Calculated properties

ThB6 [Pm-3m], zirconium on the thorium site (Zr_Th), 1 in 4 | DFT (PBEsol) | N(E) within ~0.4 eV of EF 0.244 states/eV per atom
FePtPdNi [Pmmm], germanium on the nickel site (Ge_Ni), 25% Ge | DFT (PBE) | N(E) within ~0.4 eV of EF 0.964 states/eV per atom | spin polarisation in the vicinity of the Fermi level -62.46 % | total spin moment per cell 17.27 μ_B | maximum local spin moment 3.182 μ_B
MoNbS4 [P-6m2], neutral niobium on the molybdenum site (Nb_Mo), under -1.2% of biaxial strain in the (0001) plane, 24-atom cell | DFT (PBE) (remark: doubtful) | N(E) within ~0.4 eV of EF 0.489 states/eV per atom
Si2CGe [P3m1], neutral silicon vacancy (V_Si) (site 1 of 6), 36-atom cell | DFT (PBE) | N(E) within ~0.4 eV of EF 0.161 states/eV per atom
L12 AgPt3 [Pm-3m] | DFT (PBE) | N(E) within ~0.4 eV of EF 0.858 states/eV per atom | Voigt–Reuss–Hill shear modulus 61.37 GPa | VRH Young's modulus 167.2 GPa | polycrystalline Poisson's ratio ν (Hill average) 0.363 | longitudinal sound speed in the polycrystalline material 3.969 km/s | speed of sound (shear waves, polycrystal) 1.843 km/s
TaWS2Se2 [P3m1], iodine on the selenium site (I_Se) (next to 3 W), 1 in 8 | DFT-LDA (remark: doubtful: the cells may differ in a second way, such as a distortion that only some of them made, so their differences needn't come from the stated change) | N(E) within ~0.4 eV of EF 0.377 states/eV per atom
perovskite-type LaRh3B, carbon on the boron site (C_B), 1 in 8 | DFT (PBEsol) (remark: doubtful) | N(E) within ~0.4 eV of EF 0.488 states/eV per atom
PbSiGe2 [P3m1] | DFT (PBE) | N(E) within ~0.4 eV of EF 0.148 states/eV per atom